With r2SCAN, we obtain for amorphous Al0.65Si0.16Hf0.1Zr0.09O1.68 (remark: a learned potential made the glass) an εs of 9.60.

With r2SCAN with HSE06's shift, we obtain for amorphous Zr0.68Al0.17Sc0.15O1.84 (remark: a learned potential made the glass) a theoretical Tauc gap energy ET of 5.14 eV and a refractive index at 633 nm of 2.111.

With r2SCAN with HSE06's shift, we obtain for amorphous Sn0.67Ga0.33O1.83 (remark: a learned potential made the glass) a theoretical Tauc gap energy ET of 2.41 eV and a refractive index at 633 nm of 2.020.

Calculations on amorphous Al0.62Si0.38O1.69 with r2SCAN (remark: a learned potential made the glass) yield an εs of 6.45.